First-principles data

Compound	Case	Functional	Remark	Result
gaseous CrO2H(NMe2)	name: (dimethylamido)hydridodioxochromium	binary-encounter-Bethe (BEB) theory on G0W0 levels//ωB97X-D3(BJ)	not checked against measurements	peak value of the total electron ionisation cross-section Q$_{ion}$ 14.9 Å²; electron energy at the peak of the ionisation cross section 86 eV
gaseous Pt(OH)(dmap)	name: (1-dimethylamino-2-propoxo)(hydroxo)platinum	binary-encounter-Bethe (BEB) theory on G0W0 levels//ωB97X-D3(BJ)	not checked against measurements	peak value of the total electron ionisation cross-section Q$_{ion}$ 28.6 Å²; electron energy at the peak of the ionisation cross section 76 eV
gaseous AlMe(NH2)2	name: diamido(methyl)aluminium	binary-encounter-Bethe (BEB) theory on G0W0 levels//ωB97X-D3(BJ)	this method missed its lab check	peak value of the total electron ionisation cross-section Q$_{ion}$ 12.0 Å²
gaseous n-C3F7I	name: heptafluoro-1-iodopropane	binary-encounter-Bethe (BEB) theory on G0W0 levels//ωB97X-D3(BJ)	this method missed its lab check	peak value of the total electron ionisation cross-section Q$_{ion}$ 16.7 Å²